DFT results

Crystal	Case	Theory	Remark	Ionic polarization P_ion (nominal charges) [μC/cm²]
perovskite BaZrO3 supercell of 8 formula units with 1 Zr replaced by Y and 1 H added interstitially	stress-free P1 cell, most stable ordering found, pseudocubic frame with a ≤ b ≤ c	PBEsol	not checked against measurements; the cell is polar, so this may be a frozen ferroelectric's response; includes local shifts around the defects	2.4
Ruddlesden-Popper Sr4Ti3O10 with 2 La for Sr and 2 Na for Sr in 2 formula units	lowest arrangement found, stress-free, space group Pc, the ideal Ruddlesden-Popper cell's axes a ≤ b	r²SCAN+rVV10	not checked against measurements; the Ruddlesden-Popper cell can't hold tilts that may lower it; the cell is polar, so this may be a frozen ferroelectric's response; its symmetry isn't settled; includes local shifts around the defects	3.9
Gd-substituted CaTiO3 perovskite (2 Gd replacing Ca, 1 Ca vacancy, 8-f.u. cell)	Pm-symmetry configuration, lowest in energy of those found, stress σ = 0, pseudocubic directions with c ≥ b ≥ a	LDA	not checked against measurements; the perovskite cell's tilts and polarity may come from its cation order; the cell is polar, so this may be a frozen ferroelectric's response; includes local shifts around the defects	16.5
Nd/F co-substituted anatase TiO2 with 1 Nd on the Ti sublattice and 1 F on the O sublattice per 16 f.u.	lowest in energy of the arrangements tried, cell shape and volume relaxed, space group P1, parent anatase cell axes with a ≤ b	LDA	not checked against measurements; the cell is polar, so this may be a frozen ferroelectric's response; includes local shifts around the defects	3.2